Simulation summary

| Compound | Case | Functional | Remark | Shortest Ta–O bond [Å] | Ta-O bond length (max) [Å] | r(Ta_surf–O_ads) [Å] |
|---|---|---|---|---|---|---|
| am-Ta₂O₅ with a surface OH concentration of 4.7 per nm² | surface Ta atom (bonded to 5 O, and to O of the adsorbate; 1.9 Å below the adsorbate-free surface's top heavy atom) beside intact adsorbed EtOH, at a coverage of 0.79/nm² | r²SCAN+rVV10 | one small patch, and a learned potential made the glass; the surface is metastable, as it has a lower form | 1.91 | 2.06 | 2.25 |